Simulation summary

When A15 Ti₃Au is calculated with HISS, the density of states N(E) averaged over approximately EF ± 0.2 eV is 0.649 states/eV per atom.